Simulation summary

| Formula | Symmetry | System | experiment | Method | Remark | Largest spin moment on one atom [μB] |
|---|---|---|---|---|---|---|
| Ba1 Nb1 O6 Rh1 | P312 | (11-20)-oriented surface, film thickness 5.3 Å | - | r²SCAN | - | 0.000 |
| cubic thallium manganese trichloride | - | - | TlMnCl3 (phase not stated): ordered moment = 4.7 μB (for Mn, 4.2 K, neutron diffraction) | N12 | - | 4.279 |
| Ca1 Mg2 Mn1 Se4 | Fmmm | - | - | PBEsol+U | - | 4.537 |
| SrH2S2 | P-3m1 | neutral H vacancy, 45-atom cell | - | HSE06+D3(BJ) | doubtful: differences from other cells or methods may come from unequal k-meshes, smearings or other settings | 0.786 |
| SrCrMn2F8 | Cmmm | (010) surface, 11.1 Å film | - | PBEsol | not the ground state | 4.334 |
| iron(III) arsenate | Pmn2₁ | (1 0 0)-oriented surface, film thickness 8.7 Å | - | PBEsol | not the ground state | 3.962 |
| Pb2FeTaO6 | I4/m | (100) surface, 11.2 Å film | - | rMS-RPBEl | not the ground state | 4.023 |
| F6 Ge1 K2 Mn1 | R-3 | - | - | HSE06 | - | 4.427 |
| mullite-type Bi₂Al₄O₉ | - | Cr_Bi, 1/4 substitution | - | PBEsol | doubtful: two programs disagree under PBEsol | 2.363 |
| Ca3CrN3 | Cmcm | (001) surface, 12.5 Å film | - | r2SCAN+rVV10 | - | 0.781 |
| Ir1 Ni1 O4 | P2/c | (0 0 1)-oriented surface, film thickness 10.0 Å | - | HISS | - | 1.667 |
| Pu2O3 | P-3m1 | (10-11) surface, 8.5 Å film | - | PBEsol | - | 4.150 |